Calculated properties

When Y2Ag15Zn2 (space group R-3m) is calculated with DFT (r2SCAN), the occupation n_4d per Y atom is 1.9, the EF-referenced center of mass of the occupied Y 4d partial DOS is -2.20 eV, the occupation n_4d per Ag atom is 9.9, the EF-referenced center of mass of the occupied Ag 4d partial DOS is -4.94 eV, the occupation n_3d per Zn atom is 10 and the EF-referenced center of mass of the occupied Zn 3d partial DOS is -7.48 eV.
We ran DFT (r2SCAN) on Li5Ce3S8 (space group R-3m) and found that its local magnetic moment on Ce is 0.39 μ_B.
When ScVAu4 (space group P4/mmm) is calculated with DFT (r2SCAN), the relative change in magnetic moment per unit volumetric strain, (dM/M)/(dV/V) is 0.90 and the bulk modulus is 135 GPa.
We ran r2SCAN shifted to the HSE06 gap on Sr3ZnGe2O8 (space group P-3m1) and found that its threshold energy for direct absorption of 1 per micrometer is 5.37 eV, its calculated absorption onset relative to the band gap is 0.22 eV, its threshold energy for direct absorption of 10 per micrometer is 6.08 eV, its direct absorption coefficient at 589 nm is 0.00 per μm and its ideal solar cell efficiency for a 0.5 μm thick absorber with direct absorption only is 0.0 %.
We ran DFT (r2SCAN) on La2Au3ZnSn4 (space group P-4m2) and found that its imaginary part of the interband dielectric function at 3 eV is 15 and its imaginary part of the interband dielectric function at 5 eV is 6.3.
When Cs3Ce2AgS6 (space group C2/m) is calculated with hybrid DFT (HSE06), the calculated smallest direct band-gap energy Eg,dir is 1.83 eV and the calculated band gap including spin-orbit coupling is 1.73 eV.
We ran DFT (r2SCAN) on YSc4Pd5 (space group P4/mmm) and found that its orbital-resolved DOS at EF for Y 4d (eV⁻¹ per Y atom) is 0.60, its orbital-resolved DOS at EF for Sc 3d (eV⁻¹ per Sc atom) is 0.61 and its orbital-resolved DOS at EF for Pd 4d (eV⁻¹ per Pd atom) is 0.14.
We ran DFT (r2SCAN) on ordered Ba0.8Sr0.2In (space group P4/mmm) and found that its volume is 38 Å³ per atom.
When EuRu4Sb12 (space group Im-3) is calculated with DFT (r2SCAN), the N(EF) with SOC is 0.58 per eV per atom.
We ran DFT (r2SCAN) on YbRh2Si2 (space group I4/mmm) and found that its maximum ρλ over the transport axes is 18.1 ×10⁻¹⁶ Ω m² and its current spin polarization is 38 %.
When La3GaI3 (space group I4132) is calculated with r2SCAN+rVV10, the nearest-neighbour bond length d(La–Ga) is 3.02 Å and the nearest-neighbour bond length d(La–I) is 3.32 Å.
We ran r2SCAN+rVV10 on C14H11KO4 (space group C2/c) and found that its B/G is 2.30, its P-wave velocity VP is 3.82 km s⁻¹, its shear wave velocity is 2.00 km s⁻¹, its Debye-averaged speed of sound is 2.24 km s⁻¹, its ΘD is 311 K and its amorphous limit of the lattice thermal conductivity is 0.95 W/m·K.